RPBE run on near-interface regular Al–O bond, a-Al2O3 on a-SiO2, 0.6 Å into the amorphous Al2O3 from interface 1, total charge 0, reaction: Al-O + H2O → Al-OH + H-O (remark: one path at one site in one model; the bonds that change differ from those named; an end point may not be fully relaxed; not checked against measurements) finished: energy of the initial state relative to the neutral site alone and H2O in the gas = -0.08 eV
r²SCAN+rVV10 run on regular Si-N bond near the interface of nitrided SiO2 on 4H-SiC(11-20), 0.8 Å into the 4H-SiC from interface 1, total charge 0, reaction: among the atoms of Si-N + H2O, a step that breaks Si-O and O-H and forms Si-O, Si-O and N-H (remark: one path at one site in one model; not checked against measurements) finished: energy of the initial state relative to the neutral site alone and H2O in the gas = -0.23 eV, energy of the final state relative to the neutral site alone and H2O in the gas = 0.35 eV